- tetragonal In<sub>4</sub>GeBi<sub>2</sub>Te (#121), in the unit cell of In<sub>4</sub>GeSb<sub>2</sub>Te: r²SCAN shear modulus (VRH average) 18.48 GPa, isotropic Young's modulus in the Voigt–Reuss–Hill (VRH) scheme 49.18 GPa, C<sub>11</sub> 63.89 GPa, C<sub>12</sub> 40.64 GPa, C<sub>13</sub> 40.38 GPa, C<sub>33</sub> 65.38 GPa
- cubic LaFe<sub>7</sub>O<sub>12</sub> (lanthanum iron oxide) (#204): MACE-MPA-0 (machine-learned potential) shear modulus (VRH average) 55.89 GPa, isotropic Young's modulus in the Voigt–Reuss–Hill (VRH) scheme 150.3 GPa, C<sub>11</sub> 205.8 GPa, C<sub>12</sub> 138.2 GPa, C<sub>44</sub> 78.30 GPa, ν<sub>H</sub> 0.344